| formula | case | functional | remark | maximum energy along the proposed reaction path, relative to the gas-phase reactant [eV] |
|---|---|---|---|---|
| loss of one Cl atom from adsorbed SiCl2 to the Mo(321) surface, leaving SiCl* and Cl* | - | RPBE//rev-vdW-DF2 | no saddle, as the path falls straight to the products; a reactant or product has no intact minimum; further bonds break past the saddle | -2.99 |
| dissociation of adsorbed C2H2 into 2 adsorbed CH on Rh(111) at a C precoverage of 4.0 nm⁻² | 1.01 nm² cell | optB88-vdW//rev-vdW-DF2 | the same calculation in rev-vdW-DF2 missed its lab check on clean surfaces' barriers; the barrier may be far too high, as the top wasn't joined to the reactant; any barrier to entering the layer is left out; no saddle, as the path falls straight to the products | -1.64 |
| the reaction O3* → O2* + O* on Ni(111) | - | optB88-vdW//rev-vdW-DF2 | the same calculation in rev-vdW-DF2 missed its lab check; it probably has a faster way to split; no saddle, as the path falls straight to the products | -2.58 |
| the reaction Cu(dmap)2* → Cu(dmap)* + dmap* on Al-terminated θ-CuAl2(001) precovered with 1.6 dmap per nm² | 1.83 nm² cell, dmap: 1-dimethylamino-2-propoxide | rev-vdW-DF2 | this method missed its lab check on clean surfaces' barriers; the surface itself rearranges; the layer rearranges into a higher form than its reference, and a lower one may exist; the barrier may be far too high, as the top wasn't joined to the reactant; no saddle, as the path falls straight to the products | -2.68 |
| loss of one H atom from adsorbed SiH3CH3 to the Ru(0001) surface, leaving SiH2CH3* and H* | - | rev-vdW-DF2 | this method missed its lab check; it probably has a faster way to split; no saddle was found on the path; a reactant or product has no intact minimum | -2.40 |
| reaction Al(CH3CH(CH2)CH3)2(CH2CHCH2)* → Al(CH3CH(CH2)CH3)(CH2CHCH2)* + CH3CH(CH2)CH3* on Al/Rh-terminated RhAl(110) | - | optB88-vdW//rev-vdW-DF2 | the same calculation in rev-vdW-DF2 missed its lab check; no saddle was found on the path | -2.42 |
| surface reaction SiHI3* → SiHI2* + I* on the Si-terminated MnP-type RhSi(011) surface (axes b < a < c) | - | RPBE//rev-vdW-DF2 | no saddle was found on the path; the top lies below the separated reactants or products | 0.21 |
| the reaction C2H2* → 2 CH* on Ir(111) precovered with 3.9 C per nm² | 1.03 nm² cell | rev-vdW-DF2 | this method missed its lab check on clean surfaces' barriers; the search may have missed a lower arrangement of the layer; the barrier may be far too high, as the top wasn't joined to the reactant; any barrier to entering the layer is left out; no saddle, as the path falls straight to the products | -1.68 |